Computed values

Compound & Space group & Theory & ΔE$_{f}$ [eV atom⁻¹] \\
\hline
tetragonal Tl$_{2}$Hg$_{6}$Te$_{7}$ & P$\bar{4}$2$_{1}$m & r²SCAN & -0.20 \\
triclinic CuCr$_{2}$O$_{7}$ & P1 & r2SCAN+U & -1.42 \\
orthorhombic HgIBr & Cmc2$_{1}$ & r2SCAN+rVV10 & -0.43 \\
tetragonal Co$_{2}$VO$_{4}$ & P4$_{1}$ & r2SCAN+U & -1.81 \\
cubic Lu$_{3}$PS$_{3}$ & Pm$\bar{3}$m & r²SCAN & -2.07 \\
tetragonal Li$_{2}$SrSnSe$_{4}$ & I$\bar{4}$2m & PBE & -1.15 \\
rhombohedral LiCaF$_{3}$ & R3c & r2SCAN+rVV10 & -3.78 \\
rhombohedral V$_{2}$FeB$_{6}$ & R$\bar{3}$m & r²SCAN & -0.51 \\
hexagonal FeVMoO$_{7}$ & P6$_{3}$ & r2SCAN+U & -2.00 \\
tetragonal MnNiAs & P4/nmm & r2SCAN+rVV10 & -0.42 \\
hexagonal Pb$_{3}$FeO$_{4}$(OH) & P6$_{3}$ & r2SCAN+U & -1.25 \\
orthorhombic PdIBr & Pmn2$_{1}$ & HSEsol & -0.43 \\